When SrCuGa2 (space group Cmcm) is calculated with DFT-r2SCAN, the wavelength of the reflectance dip is 530 nm and the reflectivity at the dip is 46 %.